Simulation summary

compound  case  method  remark  result
amorphous HfO2 surface with an OH density of 6.7 nm⁻²  reaction HfCl4 → HfCl3* + Cl* at a full inhibitor layer of 1,2-ethanedithiol (bound by ethanedithiol + OH* → C2H5S2* + H2O; 3.3 per nm²), 1.19 nm² cell, gas at 10 Pa  transition-state theory on HSE06-D3(BJ)//r2SCAN+rVV10  not checked against measurements; one patch of a glass that a learned potential made; with estimated vibrations  base-10 logarithm of the unimolecular rate constant from the adsorbed state in s⁻¹ at 250 °C 2.2
amorphous SiO2 surface with an OH density of 4.1 nm⁻²  reaction O-H* + Ni(dmap)2 → O-Ni(dmap)* + Hdmap (Ni(dmap)2 = bis(1-dimethylamino-2-propoxo)nickel), 1.45 nm² cell, gas at 10 Pa  transition-state theory on optB88-vdW//r2SCAN+rVV10  r2SCAN+rVV10 missed its lab check on sticking probabilities; a spin crossing wasn't calculated; a structure isn't fully relaxed; an unconfirmed saddle; its electronic state is in doubt; one patch of a glass that a learned potential made; the path was followed in a higher electronic state; the slab has a lower form; with estimated vibrations  Arrhenius activation energy of the surface reaction starting from the adsorbed state at 250 °C 0.57 eV; base-10 logarithm of the unimolecular rate constant from the adsorbed state in s⁻¹ at 250 °C 4.4; log10(k_rev/s⁻¹) at 250 °C 11.4; base-10 logarithm of the reactive sticking coefficient, 250 °C 0.0
pristine TiN(100)  reaction [C6H5N]H* + ZnEt2 → [C6H5N]ZnEt* + C2H6 (ZnEt2 = diethylzinc) at a full inhibitor layer of aniline (bound by aniline → C6H6N* + ½ H2; 4.5 per nm²), less one molecule per cell,, 1.78 nm² cell  rev-vdW-DF2//r2SCAN+rVV10  not checked against measurements; its electronic state is in doubt  surface reaction barrier starting from the adsorbed state 1.76 eV; energy change of reaction from isolated reactants to adsorbed products -1.38 eV
bare W(110)  tetrakis(dimethylamido)hafnium adsorbed on a full inhibitor layer of dichlorodimethylsilane (bound by SiMe2Cl2 → SiC2H6* + 2 Cl*; 2.0 per nm²), less one molecule per cell,, 1.48 nm² cell, gas at 10 Pa  transition-state theory on optB88-vdW//r2SCAN+rVV10  not checked against measurements; with estimated vibrations  log10(θ) at adsorption-desorption equilibrium for the intact molecule, 250 °C, reactions ignored -5.3